DFT results

compound	symmetry	method	remark	ΔHf [eV/atom]
ordered LuTa0.5Nb0.5O4	I-4, #82	N12	doubtful: it includes the strain energy of another functional's geometry	-3.16
Nb3C2	R-3c, #167	HSE06	-	-0.69
SrCaCu2Ga2	P-3m1	WC	-	-0.30
BeZnSi2SbP3	P1, #1	r2SCAN	-	-0.26
Mg3HgZn4Se8	P3m1	HSE06	doubtful: it includes the strain energy of another functional's geometry	-0.99
Ti4CO	P2/m	HSE06	-	-1.34
Mg3Hg3S4Se2	P3m1, #156	r2SCAN	-	-0.92
Cu7Te	Fm-3m	PBEsol	-	0.16
ordered Au2Sn0.5Si0.5S3	Cm, #8	optB86b-vdW	doubtful: it relaxed to a cell whose proportions differ from the given one's by over 8%	-0.29
Ga3AlBP5	R3m, #160	AM05	doubtful: it includes the strain energy of another functional's geometry	-0.27
TlSbBr6	C2/m, #12	LDA	doubtful: it includes the strain energy of another functional's geometry	-0.75
ordered In0.5GaAl0.5NAs	Cm, #8	r2SCAN+SOC	-	-0.39